Computed values

- amorphous SiO2 with 4.1 OH per nm², band of the symmetric Si-O stretch of OH bonded to Si (mixed with the Si-O stretch of OH bonded to Si; one mode per cell), 1.5 nm² cell: r²SCAN+rVV10 (remark: not checked against measurements; one small patch, and a learned potential made the glass) IR intensity per cell with the field normal to the surface 31 km/mol